Computed values

With MS-B86bl, we obtain for NaBaNb2O6 in No. 123 a mean density of states in a window of roughly ±0.4 eV centred on E_F of 0.179 states/eV per atom. Calculations on Li2IrSi3 in No. 194 with DFT-PBEsol (remark: without LO-TO splitting) yield a top zone-centre optical mode of 539 cm^-1. Calculations on Ba3Sc2Bi4 in No. 12 with PET-OMat-S (machine-learned potential) yield a formation energy of -0.77 eV/atom. With r²SCAN+SOC, we obtain for the Pt7Cu4(010) surface in No. 2 (film thickness 13.8 Å) a mean density of states in a window of roughly ±0.2 eV centred on E_F of 0.921 states/eV per atom.